* Sn<sub>3</sub>Ge<sub>3</sub>P<sub>5</sub>N<sub>3</sub> (P-6): PBEsol (remark: doubtful: the cell and its end members may not have kept one structure) energy of mixing from Sn3Ge3N8 and Sn3Ge3P8 in the P-6 structure 250.8 meV/atom